DFT (r2SCAN) predicts that Sr2TbInS5 (Cmc2_1, no. 36) (remark: 4f levels left out) has an E_above_hull of 13 meV per atom and a calculated density of 4.58 g/cm3.
r2SCAN+rVV10 predicts that NpSb (Fm-3m) has a formation enthalpy of -0.9 eV atom⁻¹.
DFT (r2SCAN) gives barium zincate (Cmcm, no. 63) a shear modulus of elasticity of 48.8 GPa, an elastic modulus (E) of 126 GPa, a ν of 0.29, a calculated density of 6.29 g/cm3, a bulk modulus −V(∂P/∂V) of 100 GPa and an A^U of 0.23.
r2SCAN+rVV10 predicts that Sr3Rh4Bi4 (I-43m) has a Sr-4d N(E_F) per eV per Sr atom of 0.21, a Rh-4d N(E_F) per eV per Rh atom of 0.57, a Bi-6s N(E_F) per eV per Bi atom of 0.027 and a Bi-6p N(E_F) per eV per Bi atom of 0.35.
DFT (r2SCAN) predicts that Hf3Pd2ZnAl3 (P-62m, no. 189) has a free-carrier plasma energy without interband screening of 3.02 eV, a smallest eigenvalue of the unscreened plasma frequency tensor of 2.30 eV, a lowest volume plasmon energy E_p of 15.68 eV, a quasi-static Q_LSPR (−ε_1/ε_2) at 633 nm of 0.13, an absorptance averaged over the solar spectrum in the opaque limit of 40 % and a luminous transmittance of a 10 nm thick film of 20 %.
DFT (r2SCAN) predicts that Mg2Ni2Cu (P4/mbm, no. 127) has a real part ε_1 of the complex permittivity for 633 nm light of -0.83 and an imaginary relative permittivity (2nk) at 633 nm of 21.
r2SCAN+rVV10 predicts that CdTeBr6 (C2/m, no. 12) has a formation enthalpy of -0.6 eV atom⁻¹.
DFT (r2SCAN) predicts that MgTiIrGa (F-43m, no. 216) has a nearest-neighbour Mg–Ga distance of 2.71 Å, a nearest-neighbour Mg–Ir distance of 2.71 Å and a nearest-neighbour Ti–Ir distance of 2.71 Å.
r2SCAN+rVV10 shifted to the HSE06 gap predicts that K2Tl3InCl6 (C2/m, no. 12) has a lowest photon energy with direct absorption coefficient α_dir ≥ 1 μm⁻¹ of 3.07 eV, a theoretical optical absorption onset relative to E_g of 0.01 eV, a lowest photon energy with direct absorption coefficient α_dir ≥ 10 μm⁻¹ of 3.91 eV, an α_direct at λ = 589 nm of 0.00 per μm and an ideal solar conversion efficiency of a 0.5 micron thick PV cell without phonon-assisted absorption of 3.8 %.
DFT (r2SCAN) predicts that La2ScRh4Ga3 (P-4m2, no. 115) has an average volume per atom of 19 Å3/atom.
r2SCAN+rVV10 gives Li2CdPuCl8 (P2/m, no. 10) a plutonium site moment of 3.86 Bohr magnetons.
DFT (r2SCAN) gives YAg6O8Cl (Fm-3m) a volume-normalized absorption cross section of a small nanosphere in water (400–700 nm) of 17 μm²/μm³ and a volume-normalized absorption cross section of a small nanosphere in water (700–1350 nm) of 12 μm²/μm³.
DFT (r2SCAN) gives ZrNiCuIn (F-43m) a wavelength at the reflectance minimum of 520 nm and a R_min at the reflectivity dip of 39 %.
DFT (r2SCAN) gives La2ZnIrO6 (R-3, no. 148) an occupation n_5d per La atom of 1.2, a barycentre of the filled part of the La 5d band referenced to the valence band edge E_v of -4.26 eV, an occupation n_4f per La atom of 0.2, a barycentre of the filled part of the La 4f band referenced to the valence band edge E_v of -3.23 eV, an occupation n_3d per Zn atom of 9.9 and a barycentre of the filled part of the Zn 3d band referenced to the valence band edge E_v of -5.83 eV.
r2SCAN+rVV10 gives NaScAt4 (P2/m, no. 10) a mean Bader charge on sodium atoms of 0.85 e, a mean Bader charge on scandium atoms of 1.74 e and a mean Bader charge on astatine atoms of -0.65 e.
r2SCAN+U predicts that Fe7O4(PO4)4 (P-1, no. 2) has an occupation n_3d per Fe atom of 5.7, a barycentre of the filled part of the Fe 3d band referenced to the valence band edge E_v of -6.05 eV, an occupation n_3p per P atom of 1.0, a barycentre of the filled part of the P 3p band referenced to the valence band edge E_v of -6.54 eV, an occupation n_2p per O atom of 5.1 and a barycentre of the filled part of the O 2p band referenced to the valence band edge E_v of -4.05 eV.
DFT (r2SCAN) predicts that KBS3 (P2_1/c, no. 14) has a theoretical E_g of 2.6 eV.
r2SCAN+rVV10 predicts that C16H16N2O10Zn (P1, no. 1) has an occupation n_2p per C atom of 2.6, a barycentre of the filled part of the C 2p band referenced to the valence band edge E_v of -5.04 eV, an occupation n_2p per O atom of 4.8 and a barycentre of the filled part of the O 2p band referenced to the valence band edge E_v of -2.61 eV.
DFT (r2SCAN) predicts that Zr8NbBi2 (C2/m, no. 12) has a Bader volume averaged over Zr sites of 20.6 Å^3, a Bader volume averaged over Nb sites of 24.1 Å^3 and a Bader volume averaged over Bi sites of 31.5 Å^3.
DFT (r2SCAN) predicts that Li2BiIrO6 (R3, no. 146) has a Bi-site V_zz of 5.47 ×10²¹ V/m², an electric field gradient asymmetry η at the bismuth nucleus of 0.00, an abs(C_Q) for Bi of 55.9 MHz and a highest Bi NQR frequency of 9.31 MHz.
DFT (r2SCAN) gives RbAlP2O7 (P-1, no. 2) an occupation n_4p per Rb atom of 6.0, a barycentre of the filled part of the Rb 4p band referenced to the valence band edge E_v of -8.50 eV, an occupation n_3p per Al atom of 0.8, a barycentre of the filled part of the Al 3p band referenced to the valence band edge E_v of -5.66 eV, an occupation n_3p per P atom of 1.1 and a barycentre of the filled part of the P 3p band referenced to the valence band edge E_v of -5.47 eV.
DFT (r2SCAN) gives Ca2Pd3AuAl4 (P-4m2, no. 115) a mean Bader charge on calcium atoms of 1.44 e, a mean Bader charge on palladium atoms of -2.32 e, a mean Bader charge on gold atoms of -1.98 e and a mean Bader charge on aluminum atoms of 1.52 e.
r2SCAN+rVV10 gives SbAs2Se6 (C2/c, no. 15) a Bader volume averaged over Sb sites of 21.1 Å^3, a Bader volume averaged over As sites of 19.1 Å^3 and a Bader volume averaged over Se sites of 28.1 Å^3.
DFT (r2SCAN) predicts that ordered Zr0.5Ti0.5O2 (P1, no. 1) has a nearest-neighbour Ti–O distance of 1.82 Å and a nearest-neighbour Zr–O distance of 2.01 Å.